Computed values

We ran r²SCAN on an O atom (neighbours Ga at 1.89 Å (which has 4 O), Zn at 2.00 Å (3 O), In at 2.10 Å (6 O); 3.55 Å from the defect) at an O vacancy holding one H (charge -1; as H on metal; the missing O was bonded to 2 In and 2 Zn; nearest metals Zn at 1.8 Å, In at 2.1 Å, Zn at 2.1 Å, In at 2.4 Å and Ga at 3.3 Å) in a-InGaZnO4 (cooling rate 270 K/ps) (remark: such values missed their lab check; a learned potential made the glass; it may ionize in a larger cell; metals trap two of the electrons, and in HSE06 such forms are almost never as stable as charge +1) and found that its quadrupole coupling C_Q of ¹⁷O is -4.11 MHz and its field-gradient asymmetry η is 0.64. We ran r²SCAN on an O atom (bonded to 1 In and 2 Ga; 3.11 Å from the defect) at an O vacancy (charge 0; the missing O was bonded to 1 In and 2 Ga; nearest metals Ga at 1.3 Å, Ga at 1.7 Å, In at 2.5 Å, Ga at 3.1 Å and Ga at 3.4 Å) in amorphous In-Ga-Zn oxide (In:Ga:Zn = 1:4:1) (remark: such values missed their lab check; a learned potential made the glass) and found that its quadrupole coupling C_Q of ¹⁷O is 6.00 MHz and its field-gradient asymmetry η is 0.13.